First-principles data

Crystal, Case, Theory, Remark, Mean nearest-neighbour distance of nitrogen [Å], off-centre displacement of nitrogen [Å], Average bond length of the replaced host atom before doping [Å]
InSb (F-43m) with N replacing 3.12% of the Sb atoms (4.5×10²⁰ cm⁻³), "charge-neutral periodic doping, cell fixed to the undoped r2SCAN+rVV10 lattice, dopant site symmetry -43m", DFT (r2SCAN), not checked against measurements, 2.277, 0.00, 2.824